DFT results

| compound | space group | functional | a-axis length [Å] | lattice parameter c [Å] | density [g/cm³] | mean NN distance [Å] | minimum distance between any two atoms [Å] |
|---|---|---|---|---|---|---|---|
| V2NiCu | P4/mmm | r2SCAN | 2.504 | 7.613 | 7.799 | 2.504 | 2.504 |